{"compound": "orthorhombic ZnMg₅O₆", "space_group": "Cmmm", "system": "(010) surface, 19.0 Å thin film", "method": "PBEsol+D3(BJ)", "electron affinity χ [eV]": 1.86}
{"compound": "TaPO5", "system": "(100) film, about 10 Å thick (on the ordered crystal's own axes), with Se for the outermost O", "method": "PBE", "electron affinity χ [eV]": 4.67}
{"compound": "B3 AlP", "system": "(110) surface, 7.8 Å thin film", "method": "PBE+D3", "electron affinity χ [eV]": 4.32}
{"compound": "Li6TeO6", "space_group": "R-3", "system": "(10-11) surface, 10.0 Å film", "method": "PBE", "electron affinity χ [eV]": 2.27}